Crystal & Case & Theory & Remark & Oxygen-17 quadrupolar coupling C_Q [MHz] \\
\hline
a-InGaZnO$_4$ at a low density of 5.24 g/cm³ & O atom (bonded to 2 In and 1 Ga; 3.77 Å from the defect) at an O vacancy (charge +2; the missing O was bonded to 1 Ga and 2 Zn; nearest metals Zn at 1.9 Å, Zn at 2.0 Å, Ga at 2.2 Å, Zn at 3.3 Å and Ga at 3.5 Å) & LAK on r2SCAN geometries & such values missed their lab check; a learned potential made the glass; the sign means little, as η is near 1 & -3.33 \\